[transition-state theory on HSE06-D3(BJ)//r2SCAN+rVV10] amorphous SiO2 surface bearing 4.1 OH groups per nm², reaction Ru(PhEt)(Et-chd) → Ru(PhEt)* + Et-chd (Ru(PhEt)(Et-chd) = (1-ethyl-1,4-cyclohexadiene)(ethylbenzene)ruthenium) at a full inhibitor layer of trimethoxy(propyl)silane (bound by Si(nPr)(OMe)3 + H* → SiC5H13O2* + CH4O; 2.8 per nm²), lateral cell area 1.45 nm², under 10 Pa of gas (remark: not checked against measurements; crowded by its periodic images; from a constrained structure, not a true saddle; one patch of a glass that a learned potential made; the slab has a lower form; with estimated vibrations): base-10 logarithm of the unimolecular rate constant from the adsorbed state in s⁻¹ at 250 °C = -45.4
[harmonic transition-state theory on optB88-vdW//rev-vdW-DF2] AlF_ads → Al_ads + F_ads on the (111) surface of iridium (remark: the same calculation in rev-vdW-DF2 missed its lab check on barriers): log10 of the rate constant of the forward reaction in s⁻¹ at 200 °C = -14.4, log10 of the rate constant of the forward reaction in s⁻¹ at 300 °C = -9.7, log10 of the rate constant of the forward reaction in s⁻¹ at 400 °C = -6.4, log10(k_rev/s⁻¹) at 300 °C, per site at unit coverages = 11.2, common logarithm of the reaction probability per molecule striking the surface from the gas at 300 °C = 0.0
[r2SCAN ΔSCF on HSE06 geometries] amorphous InGaZnO4 with an amorphous HfO2 overlayer, O atom (bonded to 1 Ga at 1.89 Å, 1 Zn at 1.90 Å and 2 In at 2.24 to 2.38 Å; 6.4 Å into the amorphous InGaZnO4 from the interface) in a stack (remark: atoms' shifts narrowly missed their lab check; one small model of the interface): core-level shift (CLS) of O 1s from its mean binding energy at interior sites of the amorphous InGaZnO4 = 0.48 eV
[TASK on r2SCAN geometries] monoclinic β polymorph of Ga2O3 (C2/m) with O-site H doping (site fraction 2.78%, dopant density 1.6×10²¹/cm³), ordered array of neutral impurities, 3 nearest-neighbor Ga of which 1 tetrahedral, pure host's r2SCAN lattice, local symmetry Cs, spin-orbit coupling neglected (remark: the same calculation in HSE06 missed its lab check; another form is close in energy, and other methods may prefer it; the mass is rough, as the band is strongly mixed): optical effective mass of the conduction electrons = 0.653 m_0, ωp (unscreened) = 1.83 eV
[r2SCAN-D4//ωB97X-D3(BJ)] the gas-phase dissociative ionization e⁻ + HfCl4 → HfCl3 + Cl⁺ + 2 e⁻ (remark: not checked against measurements): 0 K thermochemical threshold energy = 18.27 eV
[transition-state theory on r2SCAN+rVV10] bare Ru(0001), reaction Ta(NtBu)(NMe2)3 → Ta(NtBu)(NMe2)2* + NMe2* (Ta(NtBu)(NMe2)3 = (tert-butylimido)tris(dimethylamido)tantalum) at a full inhibitor layer of aniline (bound by aniline → C6H6N* + ½ H2; 1.9 per nm²), 1.57 nm² cell, gas at 10 Pa (remark: not checked against measurements; from a constrained structure, not a true saddle; with estimated vibrations): log10 A (s⁻¹), reaction from the adsorbed state, 250 °C = 9.3, base-10 logarithm of the unimolecular rate constant from the adsorbed state in s⁻¹ at 250 °C = -2.1
[HISS + one-dimensional multiphonon theory with HSE06 coupling] β-Si3N4 (space group P63/m), Hg on Si's site, net spin 1 μB at charge -1 and 0 μB at charge -2 (remark: from an extrapolated curve; other routes probably dominate; such values missed their lab check badly, and real capture can be far faster): hole capture cross-section σp at room temperature via direct multiphonon emission, defect charge q = -2 before capture = 7.5e-19 cm²
[PBE0-D3(BJ)/SMD//B3LYP-D4] H2O + SiH2Br(SiH3) reaction yielding HBr + SiH2(OH)(SiH3) in water, 1 M undissociated species in pure water, implicit solvent only (remark: checked against only a few measurements): ΔG at 25 °C = 19.7 kJ/mol
[harmonic transition-state theory on rev-vdW-DF2] CH3C(N)NC* → CH3CN* + CN* on Al/Co-terminated CoAl(110) (remark: this method missed its lab check on barriers): log10(k_rev/s⁻¹) at 300 °C, per site at unit coverages = 1.8
[rev-vdW-DF2] atomic Cl adsorbed on Si-terminated C54-TiSi2(111) precovered with 17.6 Si per nm², 1.36 nm² cell (remark: the surface itself rearranges; the layer rearranges into a lower form than its reference; the layer has a lower arrangement that the search missed; the search may have missed a lower arrangement of the layer): d_min(Cl–Si), adsorbate Cl to surface Si = 2.10 Å
[binary-encounter-Bethe (BEB) theory on Hartree-Fock orbitals with an ωB97M-V threshold] gaseous Al(vinyl), name: vinylaluminium (remark: not checked against measurements): total electron-impact ionization cross section at 50 eV = 8.85 Å², total electron-impact ionization cross section at 70 eV = 8.79 Å², total electron-impact ionization cross section at 100 eV = 8.13 Å², total electron-impact ionization cross section at 200 eV = 6.02 Å², total electron-impact ionization cross section at 500 eV = 3.36 Å², total electron-impact ionization cross section at 1000 eV = 2.00 Å²
[r2SCAN ΔSCF on r2SCAN+rVV10 geometries] hydroxyl-covered (0001) face of alpha-Al2O3 bearing 15.3 bridged OH groups per square nanometre, Si atom (in Cl5Si2; bonded to 3 Cl and Si) of the adsorbed product of the step O-H* + Si2Cl6 → O-Si(SiCl3)Cl2* + HCl (SiCl3 = trichlorosilyl), surface coverage 0.73 nm⁻² (remark: its lab check passed, but had no case like this; the product may have lower forms): Si 2p3/2 core-level binding energy (CLBE, from the surface's pre-adsorption vacuum level, aligned to one measured peak) = 105.95 eV
[r2SCAN] amorphous In-Ga oxide (In:Ga = 1:5), In atom (bonded to 5 O; to 6 O without the defect; 2.52 Å from the defect) at interstitial H (charge -1; as a hydroxyl; nearest metals Ga at 2.4 Å, Ga at 2.4 Å, In at 2.5 Å, In at 2.6 Å and Ga at 3.0 Å) (remark: not checked against measurements; a learned potential made the glass; metals trap two of the electrons, and in HSE06 such forms are almost never as stable as charge +1; without the cell's charged background, about 0.2 eV higher per unit of positive charge; with the core hole its sign may differ): In 1s XPS binding energy shift (initial-state approximation) referenced to the mean of all In sites in the defect-free film = 0.33 eV, initial-state chemical shift of the In 1s XPS binding energy from the same atom's defect-free value = 0.37 eV
[r2SCAN+rVV10 with PBEsol's Born charges and ε∞] rutile cell of 8 TiO2 formula units in which zirconium replaces 1 of the titanium atoms, coherent epitaxial (101) film on IrO2 substrate, space group P-1, parent rutile axes, single-domain state at 0 K, strain held fixed (remark: this method missed its lab check; for one orientation of the dopants; undoped rutile TiO2 comes out much too soft): smallest principal value of the zero-frequency dielectric tensor = 116, middle principal value of the diagonalised static permittivity tensor = 147, static dielectric constant κ along the highest-permittivity principal axis = 359
[HSE06 on r2SCAN geometries] amorphous indium gallium zinc oxide with an atomic ratio of In:Ga:Zn = 3:1:2, O atom (neighbours Ga at 1.84 Å (which has 4 O), In at 2.08 Å (5 O), In at 2.23 Å (6 O); 3.3 Å from the defect) at an O vacancy holding one H (charge 0; as H on metal; the missing O was bonded to 2 In, 1 Ga and 1 Zn; nearest metals Zn at 1.9 Å, Ga at 2.0 Å, In at 2.1 Å, In at 2.2 Å and Ga at 3.7 Å) (remark: a learned potential made the glass; it may ionize in a larger cell; this form is never the stable one in HSE06): site-projected s spin magnetisation (PAW sphere) = 0.006 electrons, np↑ − np↓ within the atomic PAW sphere = 0.028 electrons
[ωB97M-V//ωB97X-D3(BJ)] gas-phase dissociative electron attachment e⁻ + Sc(SiMe3)Cl2 → ScCl2 + SiMe3⁻ (remark: not checked against measurements): 0 K thermochemical threshold energy = 1.35 eV